With r²SCAN, we obtain for CuGa₂Se₃S (space group P1) a bulk modulus under hydrostatic loading of 39.6 GPa.

With r2SCAN shifted to the HSE06 gap, we obtain for Li₃Y₂ScSe₆ (space group C2/m) a calculated blueshift of the absorption onset from the bandgap of 0.93 eV, a lowest photon energy with direct absorption coefficient α_dir ≥ 10 μm⁻¹ of 3.37 eV, a direct absorption coefficient at 589 nm of 0.00 per μm and an ideal solar cell efficiency η (thickness L = 0.5 μm, direct absorption) of 2.1 %.

Calculations on ScRh₄In₃ (space group I4/mmm) with r²SCAN yield an interband part of Im ε(ω) at a photon energy of 0.5 eV of 31, an interband part of Im ε(ω) at a photon energy of 0.75 eV of 22, an interband part of Im ε(ω) at a photon energy of 1 eV of 21, an interband part of Im ε(ω) at a photon energy of 1.25 eV of 23, an interband part of Im ε(ω) at a photon energy of 1.5 eV of 21 and an interband part of Im ε(ω) at a photon energy of 2 eV of 18.

Calculations on Y₃Bi₂Se (space group P3̄m1) with r2SCAN+rVV10 yield a volume-normalized absorption cross section of a small nanosphere in water (400–700 nm) of 13 μm²/μm³ and a volume-normalized absorption cross section of a small nanosphere in water (700–1350 nm) of 8.2 μm²/μm³.

Calculations on SrYPd₂P₂ (space group P3̄m1) with r²SCAN yield a reflectance at 450 nm of 40 %, a reflectance at 550 nm of 45 %, a reflectance at 633 nm of 52 % and a reflectance at 650 nm of 52 %.

Calculations on Sr₂Pd₄In₃ (space group Cmce) with r²SCAN yield a ħω_p (intraband, unscreened) of 3.67 eV, a lowest bare plasma energy over all polarisations of 3.49 eV, an energy of the lowest plasmon mode of 11.34 eV, a −Re(ε)/Im(ε) at a wavelength of 633 nm of 0.71, a percentage of solar radiation absorbed by an opaque slab of 34 % and a light transmittance τ_v of a 10 nm layer of 39 %.

Calculations on PbIn₂UCl₈ (space group P2/m) with r2SCAN+rVV10 yield a total magnetic moment per atom of 0.2 μ_B/atom.

Calculations on La6Co2In (space group Immm) with r²SCAN yield a V/N of 29 Å^3/atom.